Computed values

Compound, Space group, Functional, Remark, Mean altermagnetic spin-splitting energy calculated with the HSE06 hybrid functional [eV]
tetragonal copper iron oxide CuFeO2, "I-42d, tetragonal", HSE06, -, 0.032
tetragonal copper beryllium oxide Cu2BeO3, "P-4m2, tetragonal", a test of r2SCAN+U's magnetic order (no splitting calculated), not an altermagnet, 0.000
monoclinic Ni5O12As2, "C2, monoclinic", a test of r2SCAN+U's magnetic order (no splitting calculated), not an altermagnet, 0.000
tetragonal Ta2FeMnSr2Ba2O12, "P-4m2, tetragonal", HSE06, -, 0.244
Y2Mn2O3S2, I-4m2, a test of r2SCAN's magnetic order (no splitting calculated), not an altermagnet, 0.000
monoclinic WTaFeMnSr2Ba2O12, "Cc, monoclinic", HSE06, -, 0.156
tetragonal titanium rhenium oxide TiReO4, "I4_1md, tetragonal", HSE06, -, 0.147
Li2CrO3, Fddd, HSE06, -, 0.058